the AsRuSb (011) surface (space group No. 31) (top layer a half-occupied layer of Sb, then Sb and Ru) was studied in r2SCAN meta-GGA, where its WF equals 4.35 eV.

A neutral O vacancy in strontium bismuth tantalate (space group No. 41) (O-rich growth, Wyckoff site 8b at x = 0.25, y = 0.25, z = 0.8) was studied in r2SCAN meta-GGA (remark: Another defect let the crystal relax to a form that is 5 meV per atom lower, so the crystal is unstable at 0 K), where its formation energy E_f equals 3.63 eV.

gallium aluminum telluride (Ga2AlTe3) (space group No. 12) was studied in HSE06 hybrid DFT, where its theoretical monolayer bandgap E_g equals 2.13 eV.

The (111) surface of Ti3Sn (space group Pm-3m) (ending in Ti3Sn over Ti3Sn) was studied in r2SCAN meta-GGA, where its outward relaxation of surface Sn atoms relative to the slab center equals 0.16 Å and its outward relaxation of surface Ti atoms relative to the slab center equals -0.12 Å.

Within HSE06 hybrid DFT, Se vacancy in SrCaSe2 (space group P4/nmm) (site 2c at 0.25 0.25 0.38) (remark: further charges may be stable) is found to have a (+1/+2) charge transition level above the VBM of 1.58 eV, a (+1/+2) charge transition level below the CBM of 1.41 eV, a (0/+1) charge transition level above the VBM of 2.51 eV and a (0/+1) charge transition level below the CBM of 0.48 eV.

F on S's site in Mg2SnS4 (space group Pnma) (site 8d at 0.17 0.5 0.24, in the growth that favours it most) was studied in r²SCAN with HSE06 band edges (remark: further charges may be stable), where its E_form at the VBM (q = +1) equals 0.06 eV, its E_form at the VBM (q = 0) equals 1.99 eV and its E_form at the VBM (q = -1) equals 3.84 eV.

Within r²SCAN with HSE06 band edges, Sm on Ga's site in Ga7AlAs8 (space group F-43m) (site 4a at 0 0 0, in the growth that favours it most) is found to have an E_form at the VBM (q = +2) of 3.22 eV and an E_form at the VBM (q = 0) of 2.61 eV.

The complex formed by a substitutional Si impurity at the Hf site and a substitutional Ta impurity at the Hf site in o-hafnia (space group No. 29) was studied in r2SCAN meta-GGA (remark: some electrons of Si_Hf–Ta_Hf(-4) may be the host's own; the host may rearrange around Si_Hf–Ta_Hf(-4)), where its pairing energy (positive if bound) for (Si_Hf-Ta_Hf)′′′′ from Si_Hf′′ + Ta_Hf′′ equals -0.07 eV.

A substitutional Ce impurity at the Ac site in AcFS (space group No. 129) was studied in r²SCAN with HSE06 band edges, where its (0/+1) charge transition level above the VBM equals 0.91 eV and its (0/+1) charge transition level below the CBM equals 2.01 eV.

Within r2SCAN meta-GGA, a (101)-oriented surface of strontium magnesium rhodium oxide (Sr2MgRhO6) (space group No. 87) (top layer a half-occupied layer of Mg, then O, from the bulk band edges) is found to have an electron affinity χ of 4.21 eV.

A substitutional Mg impurity at the Cu site in rubidium copper vanadium sulfide (RbCu2VS4) (space group No. 40) (Wyck. 4a, frac. coords. 0 0 0.26) was studied in r²SCAN with HSE06 band edges, where its (0/+1) charge transition level above the VBM equals 1.03 eV and its (0/+1) charge transition level below the CBM equals 1.12 eV.

Within r²SCAN+rVV10 with HSE06 band edges, an Ac vacancy in Ac3IS8Si2 (space group No. 15) (Wyck. 8f, x/a = 0.2, y/b = 0.38, z/c = 0.68) (remark: further charges may be stable) is found to have an E_ZPL (electron capture, initial charge -2) of 2.34 eV, a reorganization energy for electron capture by the q = -2 defect of 0.83 eV, a mean phonon energy ħω for electron capture at q = -2 of 35 meV, a Huang–Rhys factor S (lower bound, electron capture, q = -2) of 23.5, a classical barrier for nonradiative electron capture in the -2 charge state of 0.70 eV and a luminescence band maximum for radiative capture of an electron by the defect with charge -2 of 1.52 eV.

A substitutional Er impurity at the Ca site in calcium actinium silver telluride (CaAcAgTe3) (space group No. 11) (Δμ at the growth limit of lowest defect ΔH_f) was studied in r²SCAN+rVV10 with HSE06 band edges, where its E_form at the VBM (q = +1) equals -0.85 eV and its E_form at the VBM (q = 0) equals 0.60 eV.

molybdenum trichloride (space group No. 163) was studied in r²SCAN+U+rVV10, where its exfoliation energy per unit area equals 12.9 meV/Å^2, its E_exfoliation equals 53 meV per atom, its monolayer IP equals 7.55 eV and its 1L electron affinity equals 3.61 eV.

The (100) surface of Cu3AsS4 (space group Pmn21) (ending in CuAsS2 over Cu2S2, from the bulk band edges) was studied in HSE06 hybrid DFT, where its electron affinity χ equals 5.08 eV.

A substitutional vanadium impurity at the Al site in Ruddlesden-Popper Al2La2O7Sr was studied in r²SCAN with HSE06 band edges, where its no. of unpaired electrons for defect charge +2 equals 0.00, its no. of unpaired electrons for defect charge +1 equals 1 and its no. of unpaired electrons for defect charge 0 equals 2.

Within r²SCAN+U, a (001)-oriented surface of calcium molybdenum oxide (CaMoO3) (space group No. 14) (top layer 2 O, then Ca) is found to have an outward relaxation of surface O atoms relative to the slab center of -0.19 Å.

A substitutional K impurity at the Ba site in AsBa2BrSe3 (space group No. 62) (4c site (0.13, 0.25, 0.14)) was studied in r²SCAN+rVV10 with HSE06 band edges (remark: further charges may be stable), where its E_ZPL (electron capture, initial charge 0) equals 2.12 eV, its reorganization energy for electron capture by the q = 0 defect equals 0.45 eV, its mean phonon energy ħω for electron capture at q = 0 equals 19 meV, its Huang–Rhys factor S (lower bound, electron capture, q = 0) equals 23.9, its classical barrier for nonradiative electron capture in the 0 charge state equals 1.57 eV and its luminescence band maximum for radiative capture of an electron by the defect with charge 0 equals 1.67 eV.

Cd on the Sb site in potassium cadmium antimonide (KCdSb) (space group No. 129) (Δμ at the growth limit of lowest defect ΔH_f) was studied in r²SCAN+rVV10 with HSE06 band edges, where its E_form at the VBM (q = +2) equals 1.47 eV, its E_form at the VBM (q = +1) equals 1.10 eV and its E_form at the VBM (q = 0) equals 1.46 eV.

A (0001)-oriented surface of rhodium tin boride (Rh6Sn4B) (space group No. 194) (top layer 2 Sn, then 3 Rh) was studied in r2SCAN meta-GGA, where its WF equals 4.55 eV.

Within r²SCAN with HSE06 band edges, a substitutional F impurity at the S site in CdCu2S2Se2Sn (space group No. 42) (remark: further charges may be stable) is found to have a (-1/+1) charge transition level above the VBM of 0.81 eV and a (-1/+1) charge transition level below the CBM of 0.05 eV.

The complex formed by a substitutional Li impurity at the Ga site and a substitutional Li impurity at the Ga site in β-gallium(III) oxide (space group No. 12) was studied in PBE0, where its (-1/0) charge transition level above the VBM equals 2.45 eV and its (-3/-1) charge transition level above the VBM equals 2.56 eV.

Within r²SCAN with HSE06 band edges, a substitutional N impurity at the O site in columbite-type magnesium niobate (Wyckoff position 8d at (0.24, 0.38, 0.42)) (remark: further charges may be stable) is found to have a no. of unpaired electrons for defect charge +3 of 0.00, a no. of unpaired electrons for defect charge +2 of 1, a no. of unpaired electrons for defect charge 0 of 1 and a no. of unpaired electrons for defect charge -1 of 0.00.

the β-zirconium (310) surface (space group No. 229) (top layer Zr, then Zr) was studied in r2SCAN meta-GGA, where its surface energy per unit area equals 1.58 J/m². Experiment gives Zr (α (hcp), P63/mmc) a mean surface energy of 1.9 J/m².

A substitutional Mg impurity at the La site in calcium lanthanum niobium oxide (Ca2LaNbO6) (space group No. 146) (Δμ at the growth limit of lowest defect ΔH_f) was studied in r²SCAN with HSE06 band edges (remark: further charges may be stable), where its E_form at the VBM (q = 0) equals 1.68 eV and its E_form at the VBM (q = -1) equals 2.89 eV.

The complex formed by a substitutional Y impurity at the Zr site and an O vacancy in zircon-type ZrSiO4 was studied in r2SCAN meta-GGA, where its metastable (0/+1) charge transition level above the VBM equals 2.93 eV and its metastable (-1/0) charge transition level above the VBM equals 2.60 eV.

Within HSE06 hybrid DFT, the complex formed by a substitutional Al impurity at the La site and interstitial O in hexagonal lanthana (space group No. 164) (remark: the host may rearrange around Al_La–O_i(+2)) is found to have a (+1/+2) charge transition level above the VBM of 1.08 eV and a (+1/+2) charge transition level below the CBM of 4.22 eV.

Within r2SCAN meta-GGA, calcium-ferrite-type CaGa2O4 (space group Pnma) is found to have a ΔE_f of -2.45 eV per atom.

Within r²SCAN with HSE06 band edges, a substitutional N impurity at the O site in γ-lithium metaborate is found to have an E_ZPL (electron capture, initial charge 0) of 5.75 eV, a reorganization energy for electron capture by the q = 0 defect of 1.35 eV, a mean phonon energy ħω for electron capture at q = 0 of 120 meV, a Huang–Rhys factor S (lower bound, electron capture, q = 0) of 11.2, a classical barrier for nonradiative electron capture in the 0 charge state of 3.60 eV and a luminescence band maximum for radiative capture of an electron by the defect with charge 0 of 4.41 eV.

A (001)-oriented surface of calcium palladium silicide (CaPd2Si2) (space group No. 139) (top layer a half-occupied layer of Ca, then Si) was studied in r2SCAN meta-GGA, where its WF equals 2.46 eV.

Within r²SCAN+rVV10, SbSe6Te2 (space group No. 12) is found to have a Sb–Se nearest-neighbor distance of 2.80 Å and a Te–Se nearest-neighbor distance of 2.80 Å.

Within r2SCAN meta-GGA, a (100)-oriented surface of lanthanum tin oxide (La5Sn2O12) (space group No. 12) (top layer a half-occupied layer of O, then 2 O and 2 La) is found to have a WF of 4.63 eV.